Q: What does r2SCAN+rVV10 give for the reaction O-[C4H12NSi]* + AlMe2(OiPr) → O-AlMe(OiPr)* + [C4H12NSi]Me (AlMe2(OiPr) = isopropoxodimethylaluminium) at a full inhibitor layer of bis(dimethylamino)dimethylsilane (bound by SiMe2(NMe2)2 + H* → SiC4H12N* + C2H7N; 2.1 per nm²), less one molecule per cell, on amorphous SiO2 with 4.1 OH per nm² (1.45 nm² cell) (remark: one patch of a glass that a learned potential made; the reference layer relaxed to a lower form; the slab has a lower form)?
A: The interatomic distance between the reacting silicon and carbon atoms at the transition state is 2.13 Å, the interatomic distance between the reacting aluminum and oxygen atoms at the transition state is 1.91 Å, the interatomic distance between the reacting silicon and oxygen atoms at the transition state is 1.93 Å and the interatomic distance between the reacting aluminum and carbon atoms at the transition state is 2.28 Å.